Calculated properties

1. intermetallic Ti2Mo (space group Cmcm, #63): vdW-DF3-opt2 DOS within ~0.2 eV of EF 1.280 states/eV per atom
2. L12 TiPd3, biaxial ε∥ = +1%, (001) plane: DFT (r2SCAN) DOS within ~0.2 eV of EF 0.520 states/eV per atom, average Fermi velocity 2.235 10⁵ m/s, strain energy Es 2.338 meV atom⁻¹, mean in-plane stress σ∥ (positive = tensile) 2.519 GPa
3. intermetallic ZrAuGa (space group C2/m, #12): DFT (PBEsol) DOS within ~0.2 eV of EF 0.694 states/eV per atom, GH 55.78 GPa, Young's modulus (Voigt–Reuss–Hill average) 148.1 GPa, intraband plasma frequency ωp (isotropic average) 4.029 eV, bulk resistivity × MFP, directional mean 12.59 10⁻¹⁶ Ω m², Poisson's ratio from the Hill-averaged bulk and shear moduli 0.328
4. intermetallic YScZr (space group I4mm, #107): rVV10 DOS within ~0.2 eV of EF 1.495 states/eV per atom, average Fermi velocity 2.377 10⁵ m/s